Calculated properties

compound; symmetry; case; functional; remark; weakest principal silicon-29 hyperfine coupling [MHz]; ²⁹Si hyperfine parameter A_2 (principal values ordered by magnitude) [MHz]; ²⁹Si principal hyperfine coupling constant of largest magnitude [MHz]
4H-SiC; -; pair made of a C self-interstitial and a vanadium atom occupying a Si lattice site, 4H polytype, charge +1, spin 1, on the quasi-cubic site of Si, about C3v symmetry, nucleus: Si with 4 C at 1.85 to 1.90 Å, 3.21 Å from the atom with the most spin, mean of 6 alike; HSE06; "the ground state is unsure; the isotropic part lacks core polarization"; -7.22; -7.32; -8.59
diamond cubic Si; Fd-3m; H(i)–Se(Si) pair, charge 0, spin 1/2, about C3v symmetry, nucleus: Si with 3 Si at 2.34 to 2.35 Å and 1 Se at 2.45 Å, with the most spin, mean of 3 alike; HSE06; "the cell is far too small for this state; the isotropic part lacks core polarization"; -14.7; -14.8; -38.9